{"compound": "HCl-modified AlN(0001) (6.0 HCl adsorbed per nm², top Al initially 75% OH-capped and 25% H2O-capped)", "system": "1.00 nm² surface cell", "method": "r²SCAN+rVV10", "remark": "a rebuilt layer, which a real surface needn't reach; from a provisional projection; the polar slab has an unscreened field; the starting surface has a lower form", "initial-state average ICOHP of the back bonds to N left unbroken, for surface Al that gains 1 added Cl neighbors [eV]": -5.58, "⟨ICOHP⟩ of intact Al–N backbonds, after modification, surface Al with 1 added Cl [eV]": -5.54}
{"compound": "otherwise clean 2×1 surface of fully strained Si0.5Ge0.5(001) on Si, in-plane strain −2.0%", "system": "reaction Al(CH3)2* → AlCH3* + CH3* (decomposition of an adsorbed fragment; the group's CH3 moves to a surface Si atom that is three or more bonds from its site, and its Al atom bonds to a surface Si atom that is two bonds from its site) at the two atoms of one dimer (Si-Al(CH3)2 and Si-CH3), 2.36 nm² surface cell", "method": "r²SCAN+rVV10", "remark": "a state with two lone dangling bonds may have a lower, spin-polarized form; one random arrangement of the alloy; the initial surface has a lower form; the surface rearranged as it relaxed", "ΔZPE of reaction [eV]": 0.07}
{"compound": "non-crystalline Ga2O3", "system": "O atom (bonded to 3 Ga; 3.24 Å from the defect) at an O vacancy holding one H (charge +1; as H on metal; the missing O was bonded to 3 Ga; nearest metals Ga at 1.6 Å, Ga at 2.8 Å, Ga at 3.0 Å, Ga at 3.1 Å and Ga at 3.3 Å)", "method": "HSE06 on r²SCAN geometries", "remark": "such values missed their lab check; a learned potential made the glass", "¹⁷O NMR quadrupolar coupling parameter C_Q [MHz]": 7.19}
{"compound": "amorphous In-Ga oxide (In:Ga = 1:5)", "system": "O atom (bonded to 1 In and 2 Ga; 3.56 Å from the defect) (the higher in coupling of 2 such) at an O vacancy holding one H (charge +1; as H on metal; the missing O was bonded to 3 Ga; nearest metals Ga at 1.8 Å, Ga at 1.9 Å, Ga at 2.2 Å, Ga at 3.6 Å and Ga at 3.8 Å)", "method": "LAK on r²SCAN geometries", "remark": "such values missed their lab check; a learned potential made the glass", "¹⁷O NMR quadrupolar coupling parameter C_Q [MHz]": 5.10}